The (11-22) surface of ScPt2B (space group P6222) was studied in r²SCAN, where its γ_surf equals 1.86 J/m2. Within r²SCAN, the (20-1) surface of Cr2TiS4 (chromium titanium sulfide) (space group C2/m, no. 12) is found to have a γ_surf of 0.49 J/m2. The (331) surface of TiCo7 intermetallic (space group Fm-3m, no. 225) was studied in r²SCAN, where its γ_surf equals 2.64 J/m2. Within r²SCAN, the (112) surface of Mg7In5 intermetallic (space group P4/mmm, no. 123) is found to have a γ_surf of 0.57 J/m2. The (110) surface of Rb6Au2Se (rubidium gold selenide) (space group Immm, no. 71) was studied in r2SCAN+rVV10, where its γ_surf equals 0.20 J/m2. Within r²SCAN, the (111) surface of Hf3TaGa2 intermetallic (space group Fmm2, no. 42) is found to have a γ_surf of 2.10 J/m2. The (120) surface of Co2GeP (space group Pmn21, no. 31) (treated as non-magnetic) was studied in r²SCAN, where its γ_surf equals 1.86 J/m2. The (01-12) surface of Sr3Co2O6 (space group R-3c) was studied in r²SCAN (remark: may be polar), where its γ_surf equals 0.96 J/m2. Within r²SCAN, the (211) surface of Mn2CoB2 (manganese cobalt boride) (space group P4/mbm, no. 127) is found to have a γ_surf of 2.75 J/m2. The (10-12) surface of SrBi2O6 (strontium bismuth oxide) (space group P-31m, no. 162) was studied in r²SCAN, where its γ_surf equals 1.03 J/m2. Within r²SCAN, the (122) surface of NaC6H3O4N2·2H2O (space group P-1) is found to have a γ_surf of 0.23 J/m2. Within r²SCAN, the (331) surface of half-Heusler MnNiSb (space group F-43m, no. 216) is found to have a γ_surf of 1.36 J/m2.